Simulation summary

SnPbSi2O8 in Cmmm by GGA-PBEsol -> volume 10.4 Å³ per atom
rhombohedral Mg2Hg3Se3Te2 in R3m, No. 160, biaxial ε∥ = +1.5%, (0001) plane by HSE -> energy relative to the unstrained cell 3.401 meV/atom, mean in-plane stress, positive in tension 1.169 GPa